the process SO(OH)(g) + e⁻ → S(OH)(g) + O⁺(g) + 2e⁻ was studied in PBE0-D3(BJ)//ωB97X-D3(BJ) (remark: not checked against measurements), where its thermochemical threshold energy at 0 K equals 18.79 eV.
electron attachment to an isolated SiH<sub>3</sub>OO molecule with dissociation into neutral O<sub>2</sub> and the SiH<sub>3</sub>⁻ anion (parent molecule: silylperoxyl radical) was studied in r2SCAN-D4//ωB97X-D3(BJ) (remark: not checked against measurements), where its thermochemical threshold energy at 0 K equals 0.54 eV.
Within B2GP-PLYP-D3(BJ)//ωB97X-D3(BJ), the electron-attachment-induced cleavage of vapor-phase CoFCl<sub>2</sub> into neutral CoCl<sub>2</sub> and the atomic fluorine anion (remark: not checked against measurements) is found to have a thermochemical threshold energy at 0 K of -0.73 eV.
the electron-attachment-induced cleavage of vapor-phase AlOF into neutral AlF and the atomic oxygen anion was studied in r2SCAN-D4//ωB97X-D3(BJ) (remark: not checked against measurements), where its thermochemical threshold energy at 0 K equals 2.85 eV.
the process NiOCl(g) + e⁻ → NiCl(g) + O⁺(g) + 2e⁻ was studied in r2SCAN-D4//ωB97X-D3(BJ) (remark: not checked against measurements), where its thermochemical threshold energy at 0 K equals 17.95 eV.
Within ωB97M-V//ωB97X-D3(BJ), the gas-phase dissociative electron attachment e⁻ + Mo(SiH3)F5 → Mo(SiH3)F4 + F⁻ (remark: not checked against measurements) is found to have a thermochemical threshold energy at 0 K of 0.14 eV.
the gas-phase dissociative electron attachment e⁻ + Mo(O)EtCl → MoOCl + C2H5⁻ was studied in CCSD(T)//ωB97X-D3(BJ) (remark: not checked against measurements; some of this molecule's thresholds have a large triples correction; a ground state's spin is unsure), where its thermochemical threshold energy at 0 K equals 2.92 eV.
Within CCSD(T)//ωB97X-D3(BJ), the gas-phase dissociative electron attachment e⁻ + BBr3(OMe2) → BBr2(OMe2) + Br⁻ (remark: not checked against measurements) is found to have a thermochemical threshold energy at 0 K of 0.79 eV.
the gas-phase dissociative electron attachment e⁻ + Ru(EtCp)2 → Ru(EtCp) + EtCp⁻ was studied in r2SCAN-D4//ωB97X-D3(BJ) (remark: not checked against measurements), where its thermochemical threshold energy at 0 K equals 4.24 eV.
Within r2SCAN-D4//ωB97X-D3(BJ), the capture of a free electron by vapor-phase Si(SiH<sub>3</sub>)F<sub>2</sub> with dissociation to SiF<sub>2</sub>⁻ + SiH<sub>3</sub> (remark: not checked against measurements) is found to have a thermochemical threshold energy at 0 K of 0.88 eV.
dissociative ionization of gaseous MnBr by electron impact to give Mn + Br⁺ + 2 e⁻ was studied in B2GP-PLYP-D3(BJ)//ωB97X-D3(BJ) (remark: not checked against measurements; includes a large, rough spin-orbit shift), where its thermochemical threshold energy at 0 K equals 14.52 eV.
Within ωB97M-V//ωB97X-D3(BJ), the gas-phase dissociative electron attachment e⁻ + AsCl2(OtBu) → AsCl2 + OtBu⁻ (remark: not checked against measurements) is found to have a thermochemical threshold energy at 0 K of 1.33 eV.